DFT results

We ran r²SCAN on an In atom (bonded to 6 O; 3.60 Å from the defect) at an O vacancy (charge 0; the missing O was bonded to 1 In, 1 Ga and 2 Zn; nearest metals Ga at 1.6 Å, Zn at 1.9 Å, Zn at 2.5 Å, In at 2.5 Å and Ga at 3.5 Å) in amorphous InGaZnO4 (cooled at 3 K/ps) (remark: not checked against measurements; a learned potential made the glass; with the core hole its sign may differ) and found that its initial-state In 1s core-level binding energy shift relative to the In average in the defect-free film is -0.35 eV and its initial-state In 1s core-level binding energy shift relative to the same atom in the defect-free structure is 0.04 eV.